DFT results

Crystal	Symmetry	Functional	B_0 [GPa]
In₄HgAs₄Se	R3m, no. 160	PBEsol	55
PdNi4In	F-43m	MACE-MPA-0 (machine-learned potential)	158